## CrScN2 (Fmmm)
r²SCAN+rVV10 results
largest atomic moment: 2.33 μB
magnetisation: 0.00 T
lead of parallel spins over the best other order: -151 meV per magnetic atom

## Cr2ClF5 (I4_1md)
r²SCAN+U results
largest atomic moment: 2.40 μB
magnetisation: 0.00 T
lead of parallel spins over the best other order: -11 meV per magnetic atom

## GaV(OH)6 (P1)
r²SCAN+U+rVV10 results
remark: the magnetic order is undecided
largest atomic moment: 1.55 μB
magnetisation: 0.23 T
lead of parallel spins over the best other order: 0.0 meV per magnetic atom

## RuO4Se (C2/m)
HSE06+D3 results
largest atomic moment: 0.80 μB
magnetisation: 0.00 T

## cubic MnSrO3
r²SCAN+U results
largest atomic moment: 2.51 μB
magnetisation: 0.00 T
lead of parallel spins over the best other order: -69 meV per magnetic atom
measured: ordered moment = 2.6 μB (cubic perovskite, for Mn)

## EuMgC2O6 (R32)
DFT (r2SCAN) results
remark: the magnetic order is undecided
largest atomic moment: 6.81 μB
magnetisation: 0.71 T
lead of parallel spins over the best other order: 0.0 meV per magnetic atom

## MnPrGeO5 (P-1)
r²SCAN+U results
remark: 4f moments left out
largest atomic moment: 3.31 μB
magnetisation: 0.00 T
lead of parallel spins over the best other order: -1 meV per magnetic atom

## CrMn2NaO6 (P6_3/m)
r²SCAN+rVV10 results
remark: the magnetic order is undecided
largest atomic moment: 2.47 μB
magnetisation: 0.00 T
lead of parallel spins over the best other order: -27 meV per magnetic atom